YPd₅Sb (No. 123); r²SCAN (remark: metallic, and in good metals electrons carry most of the heat); Pugh's ductility index (B/G): 2.92; P-wave velocity VP: 4.50 km s⁻¹; shear wave velocity: 2.18 km s⁻¹; vm: 2.45 km s⁻¹; T_Debye: 278 K; minimum lattice thermal conductivity: 0.72 W/m·K
Y₃InO (No. 194); r²SCAN (remark: metallic, and in good metals electrons carry most of the heat); Pugh's ductility index (B/G): 1.56; P-wave velocity VP: 4.80 km s⁻¹; shear wave velocity: 2.82 km s⁻¹; vm: 3.13 km s⁻¹; T_Debye: 330 K; minimum lattice thermal conductivity: 0.73 W/m·K